Task: estimate the DFT (PBEsol) result for the copper gold aluminum sulfide CuAuAl2S4 (I-4).
Answer: formation energy -0.72 eV atom⁻¹

Q: What does PET-MAD-S 1.6 (machine-learned potential) give for the Mg-Zn compound Mg3Zn2 (P-3m1)?
A: The formation energy is -0.07 eV atom⁻¹.